Calculated properties

Within r²SCAN, the (310) surface of Lu2Y2C3 (I213) (remark: may be polar) is found to have a surface formation energy of 1.57 J/m². the Pd3H2(0001) surface (R-3c, rhombohedral) was studied in r²SCAN (remark: perhaps lowered by a distortion), where its surface formation energy equals 0.76 J/m². Within r²SCAN+rVV10, the ZnSn4Te5(01-12) surface (P3m1, trigonal) is found to have a surface formation energy of 0.38 J/m². the Ir2Sn3(0001) surface (P-3m1, trigonal) was studied in r²SCAN, where its surface formation energy equals 0.66 J/m². the silicon disulfide(110) surface (I-42d, tetragonal) was studied in r²SCAN, where its surface formation energy equals 0.37 J/m². Within r²SCAN, the (01-11) surface of CsLiGa2S2Cl4 (P31) is found to have a surface formation energy of 0.28 J/m². Within r²SCAN+rVV10, the AcMg2Bi2(01-11) surface (P-3m1, trigonal) is found to have a surface formation energy of 0.55 J/m². Within r²SCAN+rVV10, the (411) surface of CdTe3 (Im-3m) is found to have a surface formation energy of 0.34 J/m². The (001) surface of Cs4Be2SnGeTe8 (F222) was studied in r²SCAN+rVV10, where its surface formation energy equals 0.14 J/m². Within r²SCAN, the Pd2Ga(210) surface (Pnma, orthorhombic) is found to have a surface formation energy of 1.38 J/m². the ordered Ga1.25Al1.75O4(0001) surface (P6_3/mmc, hexagonal) was studied in r²SCAN, where its surface formation energy equals 0.85 J/m². the Mg7SiN6(103) surface (Ibam, orthorhombic) was studied in r²SCAN, where its surface formation energy equals 1.59 J/m². Within r²SCAN, the Zr3Ti5Re(201) surface (P1, triclinic) is found to have a surface formation energy of 2.01 J/m². Within r²SCAN, the Pd3S(10-11) surface (R32, rhombohedral) is found to have a surface formation energy of 0.15 J/m². The (011) surface of Au8Si3 (Ibam) was studied in r²SCAN (remark: perhaps lowered by a distortion), where its surface formation energy equals 0.25 J/m². The (110) surface of AgGeSbO5 (Pna21) was studied in r²SCAN (remark: perhaps lowered by a distortion), where its surface formation energy equals 1.18 J/m². Within r²SCAN, the CoNi(211) surface (Pm-3m, cubic) is found to have a surface formation energy of 2.06 J/m². Within r²SCAN, the Ti4GeB2N2(0001) surface (P-6m2, hexagonal) is found to have a surface formation energy of 2.32 J/m². the NaAlSi6O(CN2)4N6(10-1) surface (P1, triclinic) was studied in r²SCAN, where its surface formation energy equals 1.17 J/m². Within r²SCAN, the (110) surface of Cs4SnO4 (P-421c) is found to have a surface formation energy of 0.17 J/m². the Cu2Hg3Ga2S2Cl6(11-3) surface (C2/c, monoclinic) was studied in r²SCAN, where its surface formation energy equals 0.13 J/m². The (101) surface of Hf3Co2Cu2Sb4 (P-4m2) (no spin) was studied in r²SCAN (remark: may be polar), where its surface formation energy equals 1.56 J/m². the Tl2PdAs4Se8(011) surface (P-1, triclinic) was studied in r²SCAN+rVV10, where its surface formation energy equals 0.20 J/m². the MgPt6Al(111) surface (Fm-3m, cubic) was studied in r²SCAN, where its surface formation energy equals 1.70 J/m². the rhenium triboride(20-23) surface (P-6m2, hexagonal) was studied in r²SCAN, where its surface formation energy equals 3.18 J/m². Within r²SCAN+rVV10, the Ag3Sn2Ge3P6(111) surface (I-43m, cubic) (remark: may be polar) is found to have a surface formation energy of 1.02 J/m². the Ti2Tc2C3(001) surface (C2/m, monoclinic) was studied in r²SCAN (remark: perhaps lowered by a distortion), where its surface formation energy equals 2.27 J/m². The (121) surface of NaMgBr3 (Pnma) was studied in r²SCAN, where its surface formation energy equals 0.24 J/m². the ordered Hf0.5Ti0.5O2(111) surface (Pbcn, orthorhombic) was studied in r²SCAN, where its surface formation energy equals 1.22 J/m². the Fe5SiB2(112) surface (I4/mcm, tetragonal) was studied in r²SCAN, where its surface formation energy equals 2.39 J/m². Within r²SCAN, the (110) surface of alpha-WB (I41/amd) is found to have a surface formation energy of 2.49 J/m². the LiMgAg6(111) surface (Fm-3m, cubic) was studied in r²SCAN, where its surface formation energy equals 0.89 J/m².